Simulation summary

hafnium platinum sulfide (Hf$_3$PtS$_8$) [P-3m1, trigonal] by vdW-DF-cx (remark: doubtful: it includes the strain energy of another functional's geometry) -> E$_{form}$ -1.56 eV atom⁻¹
Ag3TeS3F [R3m] by PBEsol+D3 -> m$_e$* 0.59 m0
Ti-Mn-Pd compound TiMnPd$_6$ [P4/mmm, tetragonal], under 10 GPa pressure by DFT-PBEsol -> bulk modulus B 243 GPa
W-Ru-Al compound WRu$_5$Al$_4$ [P4/mmm, tetragonal], under 5 GPa pressure by MS-PBEl -> density of states within about 0.2 eV of the Fermi energy 0.706 states/eV per atom
cesium scandium silver fluoride (Cs$_2$ScAgF$_6$) [Fm-3m, cubic] by hybrid DFT (HSE06) -> average volume per atom 18.7 Å^3/atom
C$_4$H$_{20}$Cl$_6$Ir$_2$O$_6$ [P-1, triclinic], uniaxial strain ε = +3% along [100] by r²SCAN+D3(BJ) -> theoretical smallest direct gap 2.518 eV
CSe$_2$ [Pbcn, orthorhombic], under 3 GPa pressure by r²SCAN+D3(BJ) -> theoretical band-gap energy 1.52 eV
In2GeS5 [P1] by hybrid DFT (HSE06) -> average volume per atom 28.8 Å^3/atom